Simulation summary

| compound | space group | system | functional | remark | result |
|---|---|---|---|---|---|
| silica (SiO2) | P6_322 | +2.4% [0001] uniaxial strain, lateral dimensions fixed | PET-OMAD-S (machine-learned potential) | - | energy relative to the unstrained structure 6.432 meV atom⁻¹; σ (uniaxial, tension positive) 5.364 GPa |
| MgSnO2 | I4mm | biaxial ε_∥ = +0.5%, (100) plane | r2SCAN+D3(BJ) | - | energy relative to the unstrained structure 0.149 meV atom⁻¹; mean in-plane stress σ_∥ (positive = tensile) 0.282 GPa |
| LiAuH2 | R-3m | -1% axial strain in the [11-20] direction | r2SCAN | - | energy relative to the unstrained structure 0.157 meV atom⁻¹; σ (uniaxial, tension positive) -0.474 GPa |
| Cd6SeS3Te2 | C2 | +1.2% shear strain between [100] and [010] | Stillinger-Weber (force field) | - | energy relative to the unstrained structure 0.435 meV atom⁻¹; shear stress 0.416 GPa |
| V3Al | Pm-3n | -0.75% axial strain in the [110] direction | HSE06 | doubtful | energy relative to the unstrained structure -5.930 meV atom⁻¹; σ (uniaxial, tension positive) -0.200 GPa |
| CuAl2-type Ta2Ni | I4/mcm | -3% biaxial strain in the (001) plane | PET-MAD-S 1.6 (machine-learned potential) | - | energy relative to the unstrained structure 35.38 meV atom⁻¹; mean in-plane stress σ_∥ (positive = tensile) -12.46 GPa |
| ordered In0.5Al0.5P | R3m | biaxial ε_∥ = +1%, (11-20) plane | PET-OMat-S+D3(BJ) (machine-learned potential) | - | energy relative to the unstrained structure 2.218 meV atom⁻¹; mean in-plane stress σ_∥ (positive = tensile) 1.518 GPa |
| Cu3VS3Se | R3m | +0.75% axial strain in the [11-20] direction | PET-OMat-S (machine-learned potential) | - | energy relative to the unstrained structure 0.184 meV atom⁻¹; σ (uniaxial, tension positive) 0.402 GPa |